AgZn₂AlTe₄ (I4̄2m)
functional: r2SCAN+rVV10 and r2SCAN
remark: signs depend on the cell's orientation
piezoelectric charge constant (d14): -0.5 pC/N
piezoelectric charge constant (d36): 1.5 pC/N

PbZrO₄ (I4₁md)
functional: r2SCAN meta-GGA
remark: signs depend on the cell's orientation
piezoelectric charge constant (d15): -2.0 pC/N
piezoelectric charge constant (d31): 0.7 pC/N
piezoelectric charge constant (d33): -1.7 pC/N

zinc-blende InP (F-43m)
functional: r2SCAN+rVV10 and r2SCAN
remark: signs depend on the cell's orientation
piezoelectric charge constant (d14): 0.8 pC/N
observed: InP (zinc-blende, F-43m): piezoelectric coefficient d14 -1.8 pC/N (single crystal, 300 K, derived from measured e14 and c44, Fe-doped)

Na₂MgGeO₄ (Pc)
functional: r2SCAN meta-GGA
remark: signs depend on the cell's orientation
piezoelectric charge constant (d11): -14.9 pC/N
piezoelectric charge constant (d12): 1.2 pC/N
piezoelectric charge constant (d13): 10.8 pC/N
piezoelectric charge constant (d15): 1.5 pC/N
piezoelectric charge constant (d24): -0.9 pC/N
piezoelectric charge constant (d26): 11.7 pC/N